Calculated properties

According to PBEsol on HSE06 geometries, S on O's site next to Zr on Si's site in α-quartz SiO2 in P3221 (charge -1, spin 1/2, about C1 symmetry, nucleus: S with 1 Si at 2.02 Å and 1 Zr at 2.47 Å, part of the defect, 2.47 Å from the atom with the most spin) (remark: the isotropic part lacks core polarization) has an isotropic hyperfine parameter a for ³³S of 2.71 MHz and an anisotropic ³³S hyperfine parameter b (A∥ = a + 2b) of 4.74 MHz.

According to PBEsol on HSE06 geometries, a defect pair of substitutional S and substitutional Sn in c-Si (charge +1, spin 1/2, about C3v symmetry, nucleus: S with 3 Si at 2.41 to 2.42 Å and 1 Sn at 2.65 Å, part of the defect, 2.41 Å from the atom with the most spin) (remark: probably depends on the cell's size; the isotropic part lacks core polarization) has an isotropic hyperfine parameter a for ³³S of 241 MHz and an anisotropic ³³S hyperfine parameter b (A∥ = a + 2b) of 0.48 MHz.

According to DD-PBE0 on HSE06 geometries, a defect pair of Mn on the Ga site and S on the N site in alpha-GaN (charge +1, spin 2, about Cs symmetry, nucleus: S with 3 Ga at 2.24 to 2.26 Å and 1 Mn at 2.34 Å, part of the defect, 2.34 Å from the atom with the most spin) (remark: the isotropic part lacks core polarization) has an isotropic hyperfine parameter a for ³³S of 12.2 MHz and an anisotropic ³³S hyperfine parameter b (A∥ = a + 2b) of 1.22 MHz.

At the hybrid DFT (HSE06) level, a defect pair of N on the O site and S on the O site in zincite (ZnO) (charge 0, spin 1/2, about Cs symmetry, nucleus: S with 4 Zn at 2.25 to 2.29 Å, part of the defect, 3.15 Å from the atom with the most spin) (remark: the isotropic part lacks core polarization) shows an isotropic hyperfine parameter a for ³³S of 20.4 MHz and an anisotropic ³³S hyperfine parameter b (A∥ = a + 2b) of 12.2 MHz.

According to hybrid DFT (HSE06), a defect pair of S on the O site and Ti on the Hf site in m-HfO2 (charge +1, spin 1/2, on the O site with 3 Hf at a mean 2.08 Å, about C1 symmetry, nucleus: S with 1 O at 2.27 Å, 1 Ti at 2.32 Å and 3 Hf at 2.49 to 2.87 Å, part of the defect and with the most spin) (remark: this charge is never the stable one; the isotropic part lacks core polarization) has an isotropic hyperfine parameter a for ³³S of 41.9 MHz and an anisotropic ³³S hyperfine parameter b (A∥ = a + 2b) of 52.8 MHz.

At the hybrid DFT (HSE06) level, S on O's site next to S on O's site in β-Ga2O3 in C2/m (charge +1, spin 1/2, on the O site with 3 Ga at a mean 1.91 Å and the O site with 3 Ga at a mean 1.91 Å, about Ci symmetry, nucleus: S with 3 Ga at 2.22 to 2.36 Å and 1 S at 2.44 Å, part of the defect and with the most spin, mean of 2 alike) (remark: this charge is never the stable one; the isotropic part lacks core polarization) shows an isotropic hyperfine parameter a for ³³S of 116 MHz and an anisotropic ³³S hyperfine parameter b (A∥ = a + 2b) of 37.7 MHz.